Within r²SCAN+D3(BJ), a neutral Si vacancy defect in HfGe2SiO8 (space group Pm) (48-site supercell, all Δμ = 0 relative to the elemental phases) is found to have a formation energy of 13.95 eV.

magnesium sulfide (MgS) (space group F-43m) was studied in DFT-LDA, where its calculated band gap equals 3.18 eV.

Neutral antisite Pd on the Al sublattice in intermetallic Pd5Al2 (space group P-1) (supercell size: 28 atoms) was studied in r2SCAN meta-GGA, where its density of states within about 0.4 eV of the Fermi level equals 0.425 states/eV per atom.

A neutral Ge vacancy defect in Si2GeSn (space group Imm2) (32-site supercell, all Δμ = 0 relative to the elemental phases) was studied in r2SCAN meta-GGA (remark: doubtful: it includes the strain energy of another functional's geometry), where its formation energy equals 3.33 eV.

Ag substituting for Li in LiH3NI (space group P21) (1 in 12) was studied in HSE06+D3, where its calculated widest gap near the Fermi level equals 4.775 eV and its calculated gap between filled and empty levels equals 4.775 eV.

Within PBEsol+D3(BJ), the Ga2In3AsSb4(010) surface (space group Cm) (slab thickness = 4.4 Å) is found to have an electron affinity of 3.60 eV.

A substitutional As impurity at the S site (site 3 of 4) in Ca2GeS4 (space group P21) (1/16 substitution) was studied in MACE-MPA-0 (machine-learned potential), where its substitution energy equals 1.83 eV.

Within EAM (force field), the intermetallic Pt5Pd4(001) surface (space group Immm) (slab thickness = 11.7 Å) is found to have a surface energy of 2.14 J/m2.

Within MVS, a neutral Zr vacancy in ZrCo2Zn (space group Fm-3m) (32-atom cell) is found to have a density of states within about 0.4 eV of the Fermi level of 0.818 states/eV per atom.

intermetallic Mg14NiSn (space group Amm2) was studied in r2SCAN meta-GGA, where its lattice constant a equals 9.982 Å, its lattice constant b equals 6.313 Å and its lattice constant c equals 10.79 Å.

intermetallic W2Ru3Ir3 (space group Pm) was studied in SOGGA11, where its density of states within about 0.4 eV of the Fermi level equals 0.550 states/eV per atom.

H substituting for N in MoN (space group P63/mmc) (1 in 16) was studied in r2SCAN meta-GGA, where its density of states within about 0.4 eV of the Fermi level equals 0.378 states/eV per atom.

BiSr2SbO6 (space group R3) was studied in r2SCAN meta-GGA, where its formation energy equals -2.25 eV/atom.

Within BEEF-vdW, a sheet of Re2SeTe3 (space group P-1) (1 layer) is found to have a hole mass (harmonic mean over directions) of 0.969 m_e.

Within r2SCAN meta-GGA, neutral antisite Ni on the Y sublattice in intermetallic YNi2Ga (space group P63/mmc) (supercell size: 32 atoms) is found to have a density of states within about 0.4 eV of the Fermi level of 0.639 states/eV per atom.

the intermetallic Mg3Zn2In(110) surface (space group P4/mmm) (slab thickness = 4.6 Å) was studied in DFT (PBEsol) (remark: doubtful), where its density of states within about 0.2 eV of the Fermi level equals 0.544 states/eV per atom.